Simulation summary

Q: What does r²SCAN+rVV10 give for CdSnBi2 in I-42d?
A: The absorption of a small sphere in water (400 to 700 nm) is 12 μm²/μm³ and the absorption of a small sphere in water (700 to 1350 nm) is 5.9 μm²/μm³.

Task: estimate the r2SCAN meta-GGA result for Sc4PdPtCu2 in R-3m.
Answer: absorption of a small sphere in water (400 to 700 nm) 29 μm²/μm³ and absorption of a small sphere in water (700 to 1350 nm) 7.2 μm²/μm³

Q: What does r²SCAN+rVV10 give for Ca2RhSb2 in C2/m?
A: The absorption of a small sphere in water (400 to 700 nm) is 18 μm²/μm³ and the absorption of a small sphere in water (700 to 1350 nm) is 8.5 μm²/μm³.

Q: What does r2SCAN meta-GGA give for Sr3Pa2ZrN6 in C2/m?
A: The absorption of a small sphere in water (400 to 700 nm) is 9.4 μm²/μm³ and the absorption of a small sphere in water (700 to 1350 nm) is 17 μm²/μm³.

Task: estimate the r2SCAN meta-GGA result for Ba2RhAg2 in C2/m.
Answer: absorption of a small sphere in water (400 to 700 nm) 20 μm²/μm³ and absorption of a small sphere in water (700 to 1350 nm) 6.7 μm²/μm³

Task: estimate the r2SCAN meta-GGA result for Zr3Cu2Zn in Fd-3m.
Answer: absorption of a small sphere in water (400 to 700 nm) 17 μm²/μm³ and absorption of a small sphere in water (700 to 1350 nm) 4.1 μm²/μm³

Q: What does r2SCAN meta-GGA give for ScBC in Immm?
A: The absorption of a small sphere in water (400 to 700 nm) is 18 μm²/μm³ and the absorption of a small sphere in water (700 to 1350 nm) is 5.4 μm²/μm³.

Task: estimate the r2SCAN meta-GGA result for YZnAl2 in Cmcm.
Answer: absorption of a small sphere in water (400 to 700 nm) 11 μm²/μm³ and absorption of a small sphere in water (700 to 1350 nm) 5.1 μm²/μm³